crystal  symmetry  case  functional  remark  result
Al$_2$Sc  Fd$\bar{3}$m  Al antisite on the Sc site  PBEsol + defect scattering theory  not checked against measurements  residual resistivity in the dilute limit 18.5 μΩ cm per at.%
cobalt disilicide  Fm$\bar{3}$m  Zr interstitial defect  RPBE + defect scattering theory  not checked against measurements  residual resistivity in the dilute limit 6.59 μΩ cm per at.%
CuAl  C2/m  Al vacancy defect, the 4i Al site whose nearest neighbor is Cu at 2.50 Å, cell with β = 125°  PBEsol + defect scattering theory  not checked against measurements  residual resistivity in the dilute limit (averaged over directions) 8.51 μΩ cm per at.%
Al$_3$Lu  Pm$\bar{3}$m  Al antisite on the Lu site  RPBE + defect scattering theory  not checked against measurements  residual resistivity in the dilute limit 11.0 μΩ cm per at.%
diplatinum silicide  I4/mmm  Si antisite on the Pt site  RPBE + defect scattering theory  not checked against measurements; spin-orbit coupling would change it  residual resistivity in the dilute limit (averaged over directions) 21.1 μΩ cm per at.%
Al$_3$Hf  I4/mmm  C substituting for Al, the 2b Al site, D022 structure  PBEsol + defect scattering theory  not checked against measurements  residual resistivity in the dilute limit (averaged over directions) 30.2 μΩ cm per at.%
titanium trialuminide  I4/mmm  Cl substituting for Al, the 2b Al site, D022 structure  RPBE + defect scattering theory  not checked against measurements  residual resistivity in the dilute limit (averaged over directions) 18.0 μΩ cm per at.%
copper dialuminide  I4/mcm  Rh substituting for Al  LAK + defect scattering theory  not checked against measurements  residual resistivity in the dilute limit (averaged over directions) 12.5 μΩ cm per at.%
elemental tantalum  Im$\bar{3}$m  S interstitial defect  LAK + defect scattering theory  -  residual resistivity in the dilute limit 8.80 μΩ cm per at.%
molybdenum  Im$\bar{3}$m  B on a lattice site  LAK + defect scattering theory  -  residual resistivity in the dilute limit 7.78 μΩ cm per at.%
Al$_2$La  Fd$\bar{3}$m  native La interstitial, having pushed one Al off its site  r²SCAN + defect scattering theory  not checked against measurements; less reliable, as a host atom has left its site  residual resistivity in the dilute limit 82.3 μΩ cm per at.%
Ru$_2$Al$_3$  I4/mmm  Si substituting for Ru  r²SCAN + defect scattering theory  not checked against measurements  residual resistivity in the dilute limit (averaged over directions) 56.3 μΩ cm per at.%; residual resistivity in the dilute limit (along a) 38.9 μΩ cm per at.%; residual resistivity in the dilute limit (along c) 91.3 μΩ cm per at.%
ruthenium monoaluminide  Pm$\bar{3}$m  Cr substituting for Ru  r²SCAN + defect scattering theory  not checked against measurements  residual resistivity in the dilute limit 4.63 μΩ cm per at.%
Al3Zr  No. 221  chlorine displaced off-center from the aluminum lattice site  PBEsol + defect scattering theory  not checked against measurements  residual resistivity in the dilute limit 16.0 μΩ cm per at.%
gold dialuminide  Fm$\bar{3}$m  Au antisite on the Al site  LAK + defect scattering theory  not checked against measurements; spin-orbit coupling would change it  residual resistivity in the dilute limit 5.31 μΩ cm per at.%
calcium disilicide  R$\bar{3}$m  native Si interstitial  r²SCAN + defect scattering theory  not checked against measurements; another form may be the real one  residual resistivity in the dilute limit (averaged over directions) 23.1 μΩ cm per at.%; residual resistivity in the dilute limit (along a) 21.7 μΩ cm per at.%; residual resistivity in the dilute limit (along c) 25.9 μΩ cm per at.%